Formula, Theory, Ev(film) - Ev(substrate) [eV], Ec(film) - Ec(substrate) [eV], measured
monoclinic Ga2O3(100) on an InN(11-20) substrate, r2SCAN+rVV10 with HSE06 band edges, -1.85, 1.64, "the interface of Ga2O3 with InN: valence band offset 0.55 eV (in size, XPS Kraut method), conduction band offset 3.35 eV (in size, XPS Kraut method)"
Fm-3m NaCl(100) on P-42m AgIn5Se8(001), r2SCAN+rVV10 with HSE06 band edges, -1.95, 3.56, -
C2/m Al2O3(100) on P4mm BaTiO3(100), r2SCAN+rVV10 with HSE06 band edges, 0.0403, 3.39, -
"WSe2(0001) on a MgH2(100) substrate, fit 2", r2SCAN+rVV10 with HSE06 band edges, 1.75, -1.71, -